DFT results

Q: What does r2SCAN+rVV10 give for an Au monomer on bare NiAl(110)?
A: The shortest distance to an Al atom at the transition state of the lowest-barrier hop is 2.43 Å, the Δz from the clean surface's topmost atom, at the saddle point of the hop with the lowest activation energy is 1.87 Å, the Bader charge at the saddle point for the most favorable hop is -0.69 e and the abs(ms) of the adatom from Hirshfeld partitioning, saddle point of the lowest-barrier hop is 0.00 μB.